First-principles data

- Bi12MnO20 [I222], (110) surface, slab: large: the study of adsorption in HSE06+D4 (starting from r²SCAN's structures) ΔE_ads(OH) at the HSE06-D4 level 0.16 eV